Computed values

With r²SCAN+U, we obtain for TiCr2BaO6 (Cmcm) a crystal density of 4.53 g cm⁻³.
With r²SCAN+rVV10, we obtain for Ti5As2 (Pnma) a crystal density of 5.73 g cm⁻³, a signed distance to the hull of all other phases (positive above) of 30 meV/atom, an E_coh of 5.20 eV/atom and a density of states at the Fermi level of 0.54 per eV per atom.
With r2SCAN meta-GGA, we obtain for Zn5Fe7Ti6 (P-3m1) a crystal density of 6.68 g cm⁻³, a signed distance to the hull of all other phases (positive above) of 31 meV/atom, an E_coh of 4.00 eV/atom and a density of states at the Fermi level of 0.57 per eV per atom.
Calculations on Ru4V3Ta (Im-3m) with r2SCAN meta-GGA yield a crystal density of 10.83 g cm⁻³, a signed distance to the hull of all other phases (positive above) of 64 meV/atom, an E_coh of 6.21 eV/atom and a density of states at the Fermi level of 1.02 per eV per atom.